Within HSE, Rh on Al's site in YAG (Y3Al5O12) (Ia-3d) (on the 16a site with 6 O neighbours at a mean 1.92 Å) is found to have a Rh–O nearest-neighbour bond length for charge -1 of 2.08 Å, a Rh dopant offset from the lattice site at q = -1 of 0.00 Å, a Rh–O nearest-neighbour bond length for charge -2 of 2.26 Å and a Rh dopant offset from the lattice site at q = -2 of 0.09 Å.